{"compound": "YbAuGaAl2", "space_group": "No. 107", "system": "Au-197 Moessbauer spectrometry", "method": "r²SCAN", "nuclear quadrupole splitting of Au [mm/s]": -1.25, "Vzz(Au) [×10²¹ V/m²]": -11.8, "gold electric field gradient (EFG) asymmetry parameter": 0.00}
{"compound": "L-Mg2NF", "system": "C at the N position (C(N))", "method": "r2SCAN with HSE06 band edges", "remark": "further charges may be stable", "zero-phonon transition energy for electron capture by the q = 0 defect [eV]": 1.81, "dFC (electron capture, initial charge state 0) [eV]": 0.89, "mean energy of the phonons coupled to electron capture by a center of charge 0 [meV]": 62, "lower bound on the electron–phonon coupling strength (Huang–Rhys S) for electron capture at defect charge 0": 14.4, "classical CC-diagram barrier to nonradiative electron trapping by a defect of charge 0 [eV]": 0.24, "emission peak energy for radiative electron capture in charge state 0 [eV]": 0.92}
{"compound": "beta-dipotassium ditelluride", "method": "HSE06 + SOC", "thermoelectric power of the undoped crystal parallel to the c axis at 600 K [uV/K]": -442, "thermoelectric power of the undoped crystal parallel to the c axis at 900 K [uV/K]": -332}
{"compound": "zinc(0001) on an α-cristobalite-structured silica(001) substrate", "method": "r2SCAN+rVV10", "remark": "this method failed a lab check: a work of adhesion's change between two substrates", "reversible work per unit area to separate the interface into two free surfaces [J m⁻²]": 0.18, "work of adhesion (lesser of the work of separation and twice the metal surface energy) [J m⁻²]": 0.18, "Young contact angle θY [°]": 138}
{"compound": "Fe2Pt", "space_group": "No. 194", "method": "r²SCAN", "Vzz(Pt) [×10²¹ V/m²]": 1.25, "platinum electric field gradient (EFG) asymmetry parameter": 0.00}
{"compound": "LaFe2Al9", "space_group": "No. 191", "method": "r2SCAN + SOC", "anisotropy constant K [MJ/m³]": 0.090, "anisotropy energy E_ani [meV per magnetic atom]": 0.059}
{"compound": "MgPt2Sn2", "space_group": "No. 12", "method": "r²SCAN", "Vzz(Pt) [×10²¹ V/m²]": -22.5, "platinum electric field gradient (EFG) asymmetry parameter": 0.23}
{"compound": "Cu2HfTe3", "space_group": "No. 12", "system": "free carriers (electrons)", "method": "r2SCAN + SOC", "remark": "The undoped crystal's own electrons and holes change the coefficient by 10 μV/K or more up to 10¹⁹ per cm³ at 300 K, up to 10²⁰ at 600 K and up to 10²⁰ at 900 K, and the second set's often at heavier doping and lower temperature too. Those values, of which some even have their sign reversed, hang on the gap, and on giving electrons and holes the same relaxation time. r2SCAN usually makes a gap too narrow. HSE06 gives these bands a gap of 0.41 eV", "Seebeck coefficient at 300 K and a carrier concentration of 1e+18 cm⁻³ [uV/K]": -3, "Seebeck coefficient at 300 K and a carrier concentration of 1e+21 cm⁻³ [uV/K]": -19}
{"compound": "KAuO", "space_group": "No. 139", "method": "r²SCAN", "absolute value of eQV_zz/h at the gold nucleus [MHz]": 561, "frequency of the uppermost Au NQR line [MHz]": 281}
{"compound": "Nb6Cr5Mn", "space_group": "Immm", "method": "r2SCAN + SOC", "orbital moment μL of Mn for b-axis magnetisation [μB]": 0.012, "local orbital moment on Mn for spin quantisation along the a axis [μB]": 0.011}
{"compound": "MnFeGa", "space_group": "No. 62", "method": "r2SCAN + SOC", "anisotropy constant K [MJ/m³]": 0.14, "anisotropy energy E_ani [meV per magnetic atom]": 0.018}
{"compound": "CuZn2AlTe4", "space_group": "I-42m", "method": "r2SCAN+rVV10 and r2SCAN", "effective mass of the hole polaron [m₀]": 0.54}
{"compound": "NbAuAl", "space_group": "No. 187", "method": "r²SCAN", "Vzz(Au) [×10²¹ V/m²]": 11.7, "gold electric field gradient (EFG) asymmetry parameter": 0.00}
{"compound": "TaFeRhPt", "space_group": "Pmmm", "method": "r2SCAN + SOC", "local orbital moment on Fe for spin quantisation along the a axis [μB]": 0.057, "local orbital moment on Rh for spin quantisation along the a axis [μB]": -0.003, "local orbital moment on Pt for spin quantisation along the a axis [μB]": 0.012}
{"compound": "CaPt2Zn", "space_group": "R-3m", "method": "r²SCAN", "Vzz(Pt) [×10²¹ V/m²]": -30.6, "platinum electric field gradient (EFG) asymmetry parameter": 0.37}
{"compound": "SrCaN4", "space_group": "C2", "method": "r²SCAN", "root-mean-square displacement of Sr along one axis at 0 K [Å]": 0.040, "root-mean-square displacement of Ca along one axis at 0 K [Å]": 0.051, "root-mean-square displacement of N along one axis at 0 K [Å]": 0.064}